First-principles data

LaBa₃O₄ (100) surface (I4/mmm), 13.4 Å thick film by GGA-PBEsol → γ_surf 0.39 J m-2
Cd₃MgSTe₃ (P3m1) by PET-MAD-S 1.6 (machine-learned potential) → lowest zone-center optical phonon frequency (negative if imaginary) 23.85 cm-1
NiInF₆ (101̄0) surface (R3̄), 7.3 Å thick film by r²SCAN → maximum local spin moment 2.080 Bohr magnetons
SnCa₃Se₄ (110) surface (P4/mmm), 5.9 Å thick film by r²SCAN → calculated E_g (direct) 2.046 eV
Cu₅Ag (Amm2) by GGA-PBEsol → Debye temperature from elastic wave velocities 316.4 K
Ni₆Hf₅Mg (Immm) by MACE-MPA-0 (machine-learned potential) → mean atomic volume 16.1 Å3/atom
GaRhVTi (110) surface (F4̄3m), 6.5 Å thick film by r²SCAN → DOS near E_F (about ±0.2 eV) 0.504 states/eV per atom, degree of spin polarisation around E_F 41.25 %, maximum local spin moment 2.419 Bohr magnetons
Hf₃Cd₂MgN₆ (P31m) by GGA-PBEsol → E_f -1.05 eV atom⁻¹
Sr2Ga3 (Cmcm), neutral H interstitial, 50-atom cell, Sr-rich by r²SCAN → formation energy -0.27 eV
ordered Rb₀.₈K₀.₂F (I4/mmm) by SevenNet-l3i5+D3(BJ) (machine-learned potential) (remark: without LO-TO splitting) → highest optical phonon frequency at Γ 253 cm-1
B2 NiMn (Pm-3m), Pb substituting for Mn, 1 in 16 by PET-OMat-S (machine-learned potential) → substitution energy E_sub 1.26 eV
Nb14MoRh (P4/mmm), W substituting for Nb (site 1 of 5), 1 in 28 by r²SCAN → substitution energy E_sub -0.02 eV